DFT results

1. Co4Cu3O12Zr [No. 204]: hybrid DFT (HSE06) largest absolute integrated magnetization in any Cu atomic sphere 0.71 μB
2. Cl3MoS2 [No. 14]: hybrid DFT (HSE06) largest absolute integrated magnetization in any Mo atomic sphere 0.66 μB
3. La2O7Rh2 [No. 227]: hybrid DFT (HSE06) largest absolute integrated magnetization in any Rh atomic sphere 0.65 μB
4. Ba3BiHf2O9 [P-3m1]: hybrid DFT (HSE06) largest absolute integrated magnetization in any Bi atomic sphere 0.15 μB, largest absolute integrated magnetization in any O atomic sphere 0.12 μB